Computed values

formula & symmetry & system & functional & remark & result & expt. \\
\hline
HgSe & P3221 & +2.4% uniaxial strain along [1-100] & GGA-PBEsol & doubtful: two programs disagree under PBEsol & hole mass (harmonic mean over directions) 1.385 m_e & unstrained HgSe (zinc blende, F-43m): hole mass 0.78 m_e (single value) \\
rhombohedral CsGeF$_3$ & R3c, rhombohedral & - & GGA-PBEsol & - & hole mass (harmonic mean over directions) 1.171 m_e; shear modulus (Hill average) 4.69 GPa; Young's modulus (Hill average) 12.52 GPa; elastic constant C11 17.98 GPa; elastic constant C12 11.56 GPa & - \\
SrMg3PbN4 & Cm & - & WC & doubtful: the gap is so narrow that the bands may be inverted & hole mass (harmonic mean over directions) 1.076 m_e & - \\
Y3Sc3Al2N8 & R3m & - & r2SCAN+D3(BJ)-ATM & - & hole mass (harmonic mean over directions) 0.449 m_e & - \\
CdAl4SbAs3Se & Pm & +2.25% biaxial strain in the (100) plane, other dimensions held & GGA-PBEsol & - & hole mass (harmonic mean over directions) 0.252 m_e; energy relative to the unstrained cell 11.39 meV/atom; mean in-plane stress, positive in tension 3.155 GPa & - \\
tetragonal SrCuSeF & P4/nmm, tetragonal & on the lattice of SrCuSF & HSEsol & doubtful & hole mass (harmonic mean over directions) 0.611 m_e & - \\
triclinic C$_{17}$H$_{22}$B$_{10}$ & P$\bar{1}$, triclinic & at 1 GPa & r2SCAN+D3(BJ)-ATM & doubtful: the cell isn't fully relaxed & hole mass (harmonic mean over directions) 3.814 m_e & - \\
orthorhombic Bi$_2$O$_2$S & Pnnm, orthorhombic & - & GGA-PBEsol & doubtful & hole mass (harmonic mean over directions) 0.749 m_e & - \\
monoclinic PbHg$_3$TeSe$_3$ & Cm, monoclinic & - & GGA-PBEsol & doubtful & hole mass (harmonic mean over directions) 0.398 m_e & - \\
monoclinic C$_6$H$_4$BrNO$_3$ & P2$_1$/c, monoclinic & at 3 GPa & optB88-vdW & doubtful & hole mass (harmonic mean over directions) 1.098 m_e & - \\
orthorhombic Ca$_3$SnF$_2$ & Cmcm, orthorhombic & at 1 GPa & HSE & doubtful & hole mass (harmonic mean over directions) 1.673 m_e & - \\
ordered K$_{0.5}$Rb$_{2.5}$AgBr$_{2}$ & C2/m, No. 12 & - & DFT-LDA & doubtful & hole mass (harmonic mean over directions) 1.615 m_e & - \\
rhombohedral Zr$_2$PtNiGe$_2$ & R3m, rhombohedral & - & GGA-PBEsol & - & hole mass (harmonic mean over directions) 0.694 m_e; shear modulus (Hill average) 72.07 GPa; Young's modulus (Hill average) 187.1 GPa; elastic constant C11 250.1 GPa; elastic constant C12 109.4 GPa & - \\
CsRb3Cd4O2Se4 & P1 & - & GGA-PBEsol & - & hole mass (harmonic mean over directions) 0.559 m_e & - \\
rhombohedral SrPdBr$_6$ & R$\bar{3}$, rhombohedral & - & GLLB-SC & doubtful & hole mass (harmonic mean over directions) 7.497 m_e & - \\
post-aragonite SrCO3 & Pmmn & - & r2SCAN+rVV10 & - & hole mass (harmonic mean over directions) 1.704 m_e & - \\